DFT results

Formula & Case & Functional & Shortest V-C distance (center to ligand) [Å] & Longest V-C distance (center to ligand) [Å] & V-O distance [Å] & Smallest C-V-C angle [degrees] & Largest C-V-C angle [degrees] & Smallest C-V-O angle [degrees] \\
\hline
gaseous VEt3(OH) & name: triethyl(hydroxo)vanadium & ωB97X-D3(BJ) & 2.004 & 2.010 & 1.779 & 103 & 109 & 107 \\